Calculated properties

DD-PBE0 on HSE06 geometries predicts that the point defect V_Al in wurtzite AlN [P63mc] (charge -1, spin 1, about Cs symmetry, nucleus: Al with 4 N at 1.87 to 1.93 Å, 1.87 Å from the atom with the most spin, mean of 2 alike) has an aluminum-27 nuclear quadrupole coupling eQV_zz/h of 6.30 MHz and a Voronoi atomic spin population ρ of -0.003 electrons.
r²SCAN on HSE06 geometries predicts that the point defect V_O in Si2N2O [Cmc21] (charge +1, spin 1/2, about Cs symmetry, nucleus: N with 3 Si at 1.69 to 1.75 Å, 1.69 Å from the atom with the most spin, mean of 2 alike, the higher in isotropic coupling's size of 2 such) (remark: this charge is never the stable one) has a C_Q(¹⁴N) of -1.85 MHz and a Voronoi atomic spin population ρ of 0.056 electrons.
ωB97M-V//ωB97X-D3(BJ) predicts that gas-phase cleavage of the parent ion SiF2ClI⁺ into the fragment ion SiFClI⁺ and atomic F (remark: not checked against measurements) has an E_diss at 0 K of 4.32 eV.
optB88-vdW//r²SCAN+rVV10 predicts that the reaction aniline → NHPh* + H* (by N-H scission, opening one of the surface's Si-N bonds) on Si3N4 (amorphous, 4.3 F and 4.3 NH per nm² of surface) (1.16 nm² surface unit cell) (remark: r2SCAN+rVV10 missed its lab check on barriers; its edge-sharing tetrahedra may be unusually reactive; one patch of a glass that a learned potential made; the slab has a lower form) has a surface reaction barrier starting from the adsorbed state of 1.12 eV and a transition-state energy relative to the separated reactants of 0.13 eV.